formula & system & theory & remark & binding energy Eb of the silicon 2p3/2 level with respect to the vacuum level of the surface without adsorbates (calibrated to one measured line) [eV] & Si 2p3/2 relative binding energy (substrate line set to zero) [eV] \\
\hline
dimerized Si(100) (2×1) fully covered by NH2/H pairs, one per dimer, with the NH2 groups in line along one side of the row & Si atom (in SiH3; bonded to 3 H, and to N of the surface) of reacted Si2H6 (split into H5NSi (with NH2 from the slab, with no bond to the surface) and SiH3 (on Si)), coverage 0.85 per nm² & PBEsol ΔSCF on r2SCAN+rVV10 geometries & its lab check passed, but had no case like this; other products may be lower & 105.32 & 1.93 \\